Computed values

PBEsol+SOC run on Co5Pd (space group P-3m1) finished: net spin moment = 1.45 Bohr magnetons per atom